Computed values

Crystal, Space group, Case, Theory, Result, observed
β-quartz GeO₂, -, at a pressure of 8 GPa, PBEsol, density 3.851 g/cm^3; dilatation ΔV/V -8.450 %, "GeO2 (α, tetragonal, P42/mnm) at ambient pressure: density 6.239 g/cm³ (293 K)"
ordered PtGe₀.₁₂₅Si₀.₈₇₅, Cm, -, PBEsol, density 12.62 g/cm^3; avg. NN distance r_NN 2.425 Å; cell length a 11.87 Å; length of lattice vector b 7.249 Å; c-axis lattice parameter 5.597 Å; lattice parameter β (conventional cell) 90.09 °, -